ZrSnO4 (P-3m1) was studied in PBE+D3(BJ), where its mean atomic volume equals 14 Å³ per atom.

tetragonal MgCdGe₂P₄ (#82) (-1.2% biaxial strain parallel to (001)) was studied in vdW-DF, where its electron band mass equals 0.15 m_e.

tetragonal CaSnZr₂O₆ (#123) was studied in MS2, where its calculated minimum direct band gap equals 2.801 eV.

cubic Ag₂O was studied in HSE06, where its calculated band gap equals 1.1 eV. Measurements on it find a band gap of 1.46 eV (p-type).

Within PBEsol, tetragonal HfTiN₂ (#123) (+1% biaxial strain parallel to (001)) is found to have a mean atomic volume of 11 Å³ per atom.

Within PBE, a sheet of GaTe is found to have a lowest q = 0 optical phonon frequency ν_opt (minus sign if imaginary) of 40.66 cm⁻¹.

Within PBEsol, a nanosheet of TiZrPTe₂ (+2.4% in-plane uniaxial strain perpendicular to the shortest lattice vector) is found to have an average DOS within approximately ±0.2 eV of the Fermi level of 0.455 states/eV per atom, a total energy per atom referenced to zero strain of 4.031 meV per atom and a uniaxial stress (tension positive) of 2.592 N/m.

Within PBEsol, trigonal CuCoSe₂ (#156) (remark: not the ground state) is found to have a magnetic moment of 0.3 μB/atom.